First-principles data

Task: estimate the PBEsol ΔSCF on r²SCAN geometries result for the point defect Pt_Si in diamond cubic elemental silicon (space group Fd-3m, cubic) (charge 0, atom: Si with 3 Si at 2.33 to 2.34 Å and 1 Pt at 2.35 Å, 2.3 Å from the defect) (remark: such values missed their lab check; the ground state's spin is unsure; one k-point can split like atoms by about 0.3 eV; the frozen core may make Si's shifts 10 to 20% too large).
Answer: change in silicon 2p binding energy from its perfect-crystal value -0.60 eV